{"compound": "manganese substituted for ruthenium at the coincidence-site-lattice (CSL) interface of RuAl(110) and Ti(0001)", "system": "energetically most stable site, one solute per 1.26 nm², matched 10:18 in surface cells, 5.3° rotated, Ti at -2.2% and -4.2% strain", "method": "r²SCAN", "remark": "an idealized interface, with no sites tried inside the Ti", "shortest Mn-Al distance from the solute [Å]": 2.66, "shortest Mn-Ru distance from the solute [Å]": 2.86, "Bader charge of solute Mn [e]": 0.10, "Hirshfeld-partitioned magnetic moment of solute Mn [μB]": 3.37, "volume of the Voronoi polyhedron around the Mn solute [Å³]": 14.0}